Computed values

- ZnInGaO$_{4}$ in #160, arsenic incorporated on the oxygen sublattice, 3a position with (x, y, z) = (0, 0, 0.36): r2SCAN with HSE06 band edges (remark: further charges may be stable) unpaired electron number in the q = +3 state 0.00, unpaired electron number in the q = 0 state 1, unpaired electron number in the q = -1 state 0.00